Compound	Symmetry	Functional	MCA constant [MJ/m³]	Magnetic anisotropy energy (MAE) [meV per magnetic atom]	Anisotropy field Ba [T]	κ (magnetic hardness)	Upper bound on (BH)_max [kJ/m³]
La2Co2SnSi	P4mm, No. 99	r2SCAN + spin-orbit coupling	0.62	0.26	6.1	3.47	13